At the r²SCAN level, an O atom (bonded to 1 In, 1 Ga and 2 Zn; 3.48 Å from the defect) at interstitial H (charge -1; as H on metal; nearest metals Zn at 1.7 Å, In at 2.0 Å, Zn at 2.1 Å, Ga at 2.7 Å and Ga at 3.4 Å) in InGaZnO<sub>4</sub> (amorphous, quench rate = 270 K/ps) (remark: not checked against measurements; a learned potential made the glass; usually not the lowest form at this charge; without the cell's charged background, about 0.2 eV higher per unit of positive charge; with the core hole its sign may differ) shows an initial-state O 1s core-level shift (CLS) from the mean O binding energy in the defect-free film of 0.25 eV and an initial-state O 1s core-level binding energy shift relative to the same atom in the defect-free structure of 0.08 eV.